- CuHgSBr in Pna21, #33, temperature: 200: Boltzmann equation in PET-MAD, on a structure that the potential relaxed and DFT didn't proportion of lattice thermal conductivity due to interband phonon tunnelling at 200 K (Boltzmann transport, machine-learned interatomic potential) 19 %, relative weight of the four-phonon channel in the scattering of phonons that carry heat, from MLIP-based Boltzmann transport at 200 K 16 %, phonon mean free path at 50% cumulative lattice thermal conductivity at 200 K (BTE, machine-learning potential) 17.9 nm
- Rb4AgGaS4 in I222, #23, temperature: 200: Boltzmann equation in PET-MAD, on a structure that the potential relaxed and DFT didn't proportion of lattice thermal conductivity due to interband phonon tunnelling at 200 K (Boltzmann transport, machine-learned interatomic potential) 15 %, relative weight of the four-phonon channel in the scattering of phonons that carry heat, from MLIP-based Boltzmann transport at 200 K 9 %, phonon mean free path at 50% cumulative lattice thermal conductivity at 200 K (BTE, machine-learning potential) 19.2 nm